{"formula": "electron-induced cleavage of a free SnH3(NCO) molecule into neutral SnH3, the NCO⁺ fragment ion and 2 outgoing electrons", "xc": "r²SCAN-D4//ωB97X-D3(BJ)", "remark": "not checked against measurements", "reaction threshold energy from thermochemistry at 0 K [eV]": 15.46}
{"formula": "silver (Ag)", "sg": "Fm-3m, cubic", "case": "exchange of a solute Mo atom with a neighboring Ag vacancy, jump vector (0, 0.5, 0.5) in fractional coordinates, jump length 2.9 Å", "xc": "r²SCAN + a wind-force scattering model", "remark": "this method missed its lab check; the functionals differ widely; not relaxed in its magnetic state", "K (= Z*_w·ρ, j ∥ jump direction, negative along the electron flow) [uOhm cm]": -287}
{"formula": "Si(110), with one H on each top Si atom", "case": "etch step (*Si)(*SiH)2SiH + HF(g) + HF(g) → (*Si)(*SiH)2SiF + HF(g) + H2(g) (HF replacing H, with a second HF as the proton's relay), 1.25 nm² cell", "xc": "transition-state theory on HSE06-D3(BJ)//r²SCAN+rVV10", "remark": "r2SCAN+rVV10 missed its lab check on barriers", "log10 of the elementary-step rate constant in s⁻¹ from the adsorbed state at T = 25 °C": -11.6, "log10 of the elementary-step rate constant in s⁻¹ from the adsorbed state at T = 250 °C": -1.9, "log10 of the elementary-step rate constant in s⁻¹ from the adsorbed state at T = 600 °C": 3.2}
{"formula": "hydroxylated α-Al2O3(0001) (15.3 bridging OH/nm²)", "case": "Al atom (in C2H6AlO; bonded to O and C, and to 2 O of the surface) of the adsorbed product of the step O-AlEt2* + H2O → O-AlEt(OH)* + C2H6 (earlier: AlEt3 monomer binds at O-H and loses Et as C2H6), coverage = 0.73/nm2", "xc": "r²SCAN ΔSCF on r²SCAN+rVV10 geometries", "remark": "its lab check passed, but had no case like this; its calibration, in a metal, may not carry over; the product may have lower forms", "Al 2p3/2 BE (vs. E_vac of the adsorbate-free surface, one-point calibration to experiment) [eV]": 77.53}
{"formula": "gas-phase reaction SiH2(NHtBu)2 → Si(NHtBu)2 + H2", "xc": "transition-state theory on PBE0-D3(BJ)", "remark": "not checked against measurements", "log10 of the high-pressure-limit unimolecular rate constant k∞ in s⁻¹ at 200 °C": -17.8, "log10 of the high-pressure-limit unimolecular rate constant k∞ in s⁻¹ at 300 °C": -12.4, "log10 of the high-pressure-limit unimolecular rate constant k∞ in s⁻¹ at 400 °C": -8.5}
{"formula": "AlN:P (wurtzite, 4.17% of anion sites substituted)", "case": "no external stress, supercell composition Al48P2N46, one polar domain", "xc": "r²SCAN+rVV10", "remark": "not checked against measurements", "e33 [C/m²]": 1.52, "e31 [C/m²]": -0.54, "e15 [C/m²]": -0.29, "e31,eff of a substrate-clamped thin film [C/m²]": -0.96}
{"formula": "B in place of one Mo atom in the top plane of the Mo(100) surface", "xc": "r²SCAN+rVV10 on rescaled rev-vdW-DF2 geometries", "remark": "the same calculation in rev-vdW-DF2 missed its lab check on pure metals; run without spin, though it may be magnetic", "energy change on replacing one molybdenum atom with boron drawn from gaseous BH3 less 3/2 H2, the removed atom going to solid molybdenum [eV]": -1.59, "energy of segregation from the corresponding site 4.6 Å deep to this site (negative if favorable) [eV]": -3.04}
{"formula": "decomposition of surface-bound N2 to 2 surface-bound nitrogen atoms on the Ru(10-15) facet", "xc": "harmonic transition-state theory on optB88-vdW//rev-vdW-DF2", "remark": "the same calculation in rev-vdW-DF2 missed its lab check on barriers", "log10 k_f(200 °C) in s⁻¹": 7.4, "log10 k_f(300 °C) in s⁻¹": 8.4, "log10 k_f(400 °C) in s⁻¹": 9.1, "log10 k_b (s⁻¹ per site, unit coverages) at 300 °C": -2.9, "log10 of the reactive uptake coefficient per gas-surface collision at T = 300 °C": -0.8}
{"formula": "one N atom replacing one O atom in a-InGaZnO4 at a reduced density of 5.53 g/cm³", "case": "O site originally coordinated by four In atoms at 2.13, 2.16, 2.22 and 2.34 Å", "xc": "r2SCAN", "remark": "a learned potential made the glass; not checked against measurements, and a related check on crystals missed; the RPA puts such levels lower in energy; one site in one model", "trap depth E_c − E_t (+/-) [eV]": 0.72}
{"formula": "reaction OH* → H* + O* on Si-terminated tetragonal MoSi2(112) precovered with 7.3 O per nm²", "case": "1.24 nm² surface supercell", "xc": "rev-vdW-DF2", "remark": "not checked against measurements; the surface itself rearranges; the layer rearranges into a lower form than its reference; the layer has a lower arrangement that the search missed; may include a further rebuilding of the surface", "Δ_rE for separately adsorbed species [eV]": -1.13}
{"formula": "vanadium disilicide (VSi2)", "sg": "P6_222, hexagonal", "case": "exchange of a host Si atom with a neighboring Si vacancy, jump vector (0.33, -0.35, 0) in fractional coordinates, jump length 2.65 Å", "xc": "LAK + a wind-force scattering model", "remark": "the same calculation in r2SCAN missed its lab check; the calculated sign isn't robust; its sign is often wrong in transition metals", "K (= Z*_w·ρ, j ∥ jump direction, negative along the electron flow) [uOhm cm]": -9}
{"formula": "gaseous TiS⁺", "case": "doublet, cation of: titanium monosulfide", "xc": "ωB97X-D3(BJ)", "zero-point vibrational energy [eV]": 0.041, "ω_e [cm^-1]": 668}
{"formula": "TiO2:Y (rutile, 2 Y_Ti + 1 V_O in 8 f.u.)", "case": "lowest-energy ordering found, stress-free Imm2 structure, ideal rutile setting with a ≤ b", "xc": "r²SCAN+rVV10", "remark": "this method missed its lab check; undoped rutile TiO2 comes out much too soft", "frequency of the soft mode polarized along a [cm^-1]": 251, "frequency of the soft mode polarized along b [cm^-1]": 251, "soft-mode frequency along the c axis [cm^-1]": 123, "fraction of the a-axis ionic permittivity due to the soft mode": 0.29, "soft-mode fraction of the ionic dielectric constant along b": 0.29, "soft-mode fraction of the ionic dielectric tensor component ε_ion,cc": 0.27}
{"formula": "AuAl2(110) (CaF2 structure) with 1 O_ads per cell", "case": "153 Å² surface supercell", "xc": "PBEsol + Boltzmann transport", "remark": "the same calculation in r2SCAN missed its lab check on pure metals; the bare face reconstructs in this cell", "surface diffuseness 1 − p (0 = fully specular)": 0.455, "direction-averaged (ρ − ρ_bulk)·d per surface of a thick film [μΩ cm nm]": 7.99, "(ρ − ρ_bulk)·d per surface of a thick film, current parallel to [1-10] [μΩ cm nm]": 7.13, "(ρ − ρ_bulk)·d per surface of a thick film, current parallel to [001] [μΩ cm nm]": 8.82, "σ_diff per defect [Å²]": 25.5, "added resistivity × thickness versus the clean surface, scaled to one defect per nm² [μΩ cm nm]": 4.48}
{"formula": "gaseous Zr(NEt2)4", "case": "name: tetrakis(diethylamido)zirconium", "xc": "PBE0-D3(BJ)//ωB97X-D3(BJ)", "remark": "not checked against measurements", "vertical ionization energy [eV]": 6.70, "adiabatic ionization potential [eV]": 6.46}
{"formula": "gaseous Hf(OMe)4(NCMe)⁻", "case": "doublet, anion of: (acetonitrile)tetramethoxohafnium", "xc": "ωB97X-D3(BJ)", "length of the shortest bond between central Hf and ligand O [Å]": 2.004, "center-to-ligand d_max(Hf–O) [Å]": 2.022, "d(Hf–N) [Å]": 2.170, "minimum bond angle θ(N–Hf–O) [deg]": 83, "θ_max(N–Hf–O) [deg]": 124, "smallest O–Hf–O bond angle [deg]": 91}
{"formula": "[Al(C2HO4)(H2O)4]²⁺ in aqueous solution", "case": "octahedral, singlet, ligand bound by 2 carboxyl O, protonated at carboxyl O; ligand, in any protonation state: oxalate", "xc": "ωB97M-V/SMD//B3LYP-D4 with no outer waters", "IAO charge on Al [e]": 1.56, "intrinsic atomic orbital charge on the oxalate ligand [e]": -0.49, "mean IAO fragment charge per aquo ligand [e]": 0.23, "charge of the most positive hydrogen atom in the intrinsic atomic orbital basis [e]": 0.464}
{"formula": "gas-phase DI channel e⁻ + WOF4 → 2e⁻ + WF4⁺ + O", "xc": "CCSD(T)//ωB97X-D3(BJ)", "remark": "not checked against measurements", "reaction threshold energy from thermochemistry at 0 K [eV]": 16.23}
{"formula": "the gas-phase protolysis NbCl5 + H2O2 → Nb(OOH)Cl4 + HCl", "xc": "transition-state theory with Eckart tunneling on PW6B95-D3(BJ)//ωB97X-D3(BJ)", "remark": "the same calculation in ωB97M-V missed its lab check on rates", "log10 of the high-pressure-limit rate constant (cm³ molecule⁻¹ s⁻¹) at 100 °C": -17.0, "log10 of the high-pressure-limit rate constant (cm³ molecule⁻¹ s⁻¹) at 200 °C": -16.4, "log10 of the high-pressure-limit rate constant (cm³ molecule⁻¹ s⁻¹) at 300 °C": -15.9, "log10 of the high-pressure-limit rate constant (cm³ molecule⁻¹ s⁻¹) at 400 °C": -15.5}
{"formula": "zinc-blende gallium arsenide", "sg": "F-43m, cubic", "case": "Li_i, 1×10²⁰ cm⁻³ of defects in the +1 charge state, neglecting phonon-carrier scattering", "xc": "PBEsol (partly with r²SCAN force constants) + T-matrix and Boltzmann transport", "remark": "the same calculation in r2SCAN missed its lab check on dopants that give free carriers; the defect's scattering is probably a little low", "lattice thermal conductivity reduction at 300 K [%]": 14, "defect contribution to the thermal resistivity at 300 K [m K/kW]": 4.7}
{"formula": "O/TiN(111) (1 ML in bulk-continuation N sites, 1/3 of the O present as OH)", "case": "N atom (in N2, which has no bond to the surface; bonded to N; accepting an H bond from O; one of 2 alike) of reacted N2O (split into N2 (with no bond to the surface) and O (on Ti)), coverage = 1.08/nm2", "xc": "r²SCAN ΔSCF on r²SCAN+rVV10 geometries", "remark": "not checked against measurements; an idealized termination; other products may be lower; a charge-transfer final state, so the main line may lie higher", "N 1s core-level shift vs. N-bonded N in gaseous N2O (adsorbate-free surface work function added to the binding energy) [eV]": -4.27, "final-state contribution to the N 1s core-level shift relative to N bonded to N in gas-phase N2O after adding the work function of the adsorbate-free surface [eV]": -4.02}
{"formula": "acetic acid adsorbed on Si0.5Ge0.5(100), with OH on each dimer's Si and H on its Ge, on alternate sides of the row", "case": "coverage 0.82 per nm², reacted: 1 of its O on 1 Si, 1 of its C on 1 Ge, inserted into a surface bond, and in the surface 1 Ge-Si bond opened", "xc": "RPBE-D3//r²SCAN+rVV10", "remark": "not checked against measurements; one random arrangement of the alloy; other products may be lower", "reaction energy for chemisorption from the gas, with reaction at the surface (negative = exothermic) [eV]": -0.61}
{"formula": "gas-phase reaction CH2CHCHCH2 → CH2CHCCH2 + H", "xc": "CCSD(T)//PBE0-D3(BJ)", "ΔH_r(T = 298 K) [kJ/mol]": 423.4}
{"formula": "amorphous SiO2 with 4.1 OH per nm²", "case": "reaction OH* + MeSO3H → O3SMe* + H2O (surface group's replacement), 1.45 nm² cell", "xc": "transition-state theory on r²SCAN+rVV10", "remark": "not checked against measurements; one patch of a glass that a learned potential made", "log10 k_ads→TS (k in s⁻¹) at 400 °C": 4.9}
{"formula": "scission by HF(aq) with H3PO4(aq) of the Si–N bond in the Si(NHSiH3)2(OH)-NHSiH3 cluster model of SiN_x", "case": "associative reaction path, 1 M etchant as a preformed complex, 3 added explicit waters", "xc": "PBE0-D3(BJ)/SMD//B3LYP-D4", "remark": "this method missed its lab check", "Gibbs free energy change for forming the third intermediate (adduct) from the isolated reactants at 25 °C [kJ/mol]": -27.6, "relative Gibbs energy of intermediate 4 (adduct, 25 °C, separated reactants taken as zero) [kJ/mol]": -12.4, "TS4 Gibbs energy ΔG referenced to the separate reactants at 25 °C (Si–O bond rupture) [kJ/mol]": 34.2, "ΔG of the fifth intermediate (adduct) vs. separated reactants at 25 °C [kJ/mol]": -7.0, "ΔG(INT6) vs. separated reactants (adduct, 25 °C) [kJ/mol]": -5.9, "ΔG of TS5 (Si–N cleavage) vs. separated reactants at 25 °C [kJ/mol]": 6.4}
{"formula": "a-HfO2 with OH coverage of 6.7 nm⁻²", "case": "surface O atom (bonded to H and Hf, and to Hf of the adsorbate; accepting an H bond from O; 1.7 Å below the adsorbate-free surface's top heavy atom) beside the adsorbed product of the step O-H* + Hf(NMe2)4 → O-Hf(NMe2)3* + HNMe2, coverage = 0.84/nm2", "xc": "HSE06 ΔSCF on r²SCAN+rVV10 geometries", "remark": "its lab check passed, but had no case like this; one small patch, and a learned potential made the glass; the product may have lower forms", "O 1s BE (vs. E_vac of the adsorbate-free surface, one-point calibration to experiment) [eV]": 536.29, "ΔE_B(O 1s) relative to the substrate line [eV]": 1.94}
{"formula": "the product complex of the gas-phase reaction Si(OCH3)3(CH2CH2CH3) + Si(OH)2(OSiH3)2 → Si(OCH3)2(CH2CH2CH3)(OSi(OH)(OSiH3)2) + CH3OH", "case": "singlet; second reactant: a molecular model of a geminal silanol; surface modeled: silica", "xc": "PW6B95-D3(BJ)//ωB97X-D3(BJ)", "remark": "not checked against measurements", "relative enthalpy at 298 K (vs. separated reactants) [kJ/mol]": -73.9}
{"formula": "gas-phase DI channel e⁻ + WF2(OH) → 2e⁻ + WF(OH)⁺ + F", "xc": "PBE0-D3(BJ)//ωB97X-D3(BJ)", "remark": "not checked against measurements; a ground state's spin is unsure", "reaction threshold energy from thermochemistry at 0 K [eV]": 12.95}
{"formula": "aqueous cleavage of the Sn-O bond of Sn(OH)3-OSn(OH)2CH3 (a cluster model of a tin-oxo resist) by HF2⁻", "case": "3 additional explicit water molecules, 1 M etchant, pathway in which the metal first binds the incoming group", "xc": "PBE0-D3(BJ)/SMD//B3LYP-D4", "remark": "this method missed its lab check; includes the metal's uptake of water; the metal may hold too few waters; forms with a further bridge, which can be much lower, were left out", "Gibbs free energy of association of the separated reactants into the reactant complex at 25 °C [kJ/mol]": -10.2, "free energy of TS1 (Sn–F formation with H transfer) relative to the isolated reactants at 25 °C [kJ/mol]": 7.2, "intermediate free energy referenced to the free reactants (bond not yet broken, entering group other than water bonded to the metal, 25 °C) [kJ/mol]": -46.8, "G(TS2) − G(separated reactants) for the Sn–O bond-breaking step at 25 °C [kJ/mol]": -10.6, "G_rel of the product complex (25 °C, reference: infinitely separated reactants) [kJ/mol]": -61.5}
{"formula": "octahedral-to-trigonal-bipyramidal coordination change from singlet [InF(OH)(H2O)4]⁺ to singlet [InF(OH)(H2O)3]⁺ in water", "case": "mass-balanced with liquid-phase water", "xc": "PBE0-D3(BJ)/SMD//B3LYP-D4 with no outer waters", "remark": "not checked against measurements", "standard-state Gibbs free energy change (25 °C) [kJ/mol]": 10.3}
{"formula": "tetragonal ZrO2:La,Ta (P42/nmc, 3.12% La and 3.12% Ta relative to all cations)", "case": "fully relaxed Zr30LaTaO64 supercell, one special quasi-random structure", "xc": "r²SCAN+rVV10", "remark": "this method missed its lab check", "ΔE vs. Pca2_1 [meV per formula unit]": 23.1}
{"formula": "gaseous CoMe⁻", "case": "anion of: methylcobalt", "xc": "ωB97M-V//ωB97X-D3(BJ)", "remark": "a ground state's spin is unsure", "GS spin multiplicity": 4}